Calculated properties

Within HSE06 on r2SCAN geometries, an O atom (bonded to 1 In, 1 Ga and 1 Zn at 1.84 to 2.09 Å) in amorphous InGaZnO4 of low density (4.75 g/cm³) (defect-free, quenched sample 7) (remark: such values missed their lab check; a learned potential made the glass) is found to have a C_Q (e²qQ/h) of ¹⁷O of 4.96 MHz.